| formula | space group | method | result |
|---|---|---|---|
| trigonal Ta2Fe | #164 | r2SCAN | DOS(E_F) 0.84 per eV per atom |
| Bi2MnFeO6 | P1 | r2SCAN+U shifted to the HSE06 gap | long-wavelength refractive index 2.43; ion-clamped dielectric constant 5.88; 589 nm refractive index 2.55; birefringence Δn at long wavelengths 0.129; Δn at 589 nm 0.158; Abbe value 14 |
| Pb6BiSb2I3 | C2/m | r2SCAN+rVV10 | E_f -0.31 eV per atom |
| Ti3Cu2Ga | P4/mmm | r2SCAN | reflectance at a wavelength of 450 nm 49 %; reflectance at a wavelength of 550 nm 49 %; reflectance at a wavelength of 633 nm 49 %; reflectance at a wavelength of 650 nm 49 % |